BEEF-vdW on rev-vdW-DF2 geometries run on adsorbate-free monoclinic HfO2(001) surface, ordered monolayer of the phosphonic acid C12H11O3P (R-PO(OH)2 → RPO3H* + H*, R = biphenyl-4-yl, H* on a surface anion) (remark: not checked against measurements; a small difference, which magnifies errors; at one density or more, includes a rearrangement of the surface; at one density or more, protons moved, so the layer isn't quite the equation's product) finished: ΔE per added molecule (2.53 → 3.79 molecules/nm², ΔE < 0 favorable) = -2.5 eV